Simulation summary

crystal, system, method, mean net Bader charge of Gd [e], mean net Bader charge of Hf [e], mean net Bader charge of O [e], mean net Bader charge of F [e]
"orthorhombic HfO2 (Pbcn, nonpolar) doped with 6.25 cation% Gd and 3.12 anion% F", "zero external stress, random alloy modelled by one Hf30Gd2O62F2 SQS", r²SCAN+rVV10, 2.25, 2.74, -1.37, -0.82